First-principles data

compound  symmetry  system  method  result
VSn2In3Ca3O14  P321  -  optPBE-vdW  median of the optical transition energies 5.557 eV
In3PAsSb  Pm  uniaxially strained by -3.6% along [100]  r2SCAN  median of the optical transition energies 3.583 eV; E_strained − E_unstrained 8.501 meV per atom; longitudinal stress in uniaxial tension (+) or compression (−) -2.495 GPa
La3O4At  P4/mmm  -  PBEsol  median of the optical transition energies 6.711 eV
La2RbCsO4  P-6m2  uniaxially strained by -3% along [1-100]  rMGGAC  median of the optical transition energies 9.387 eV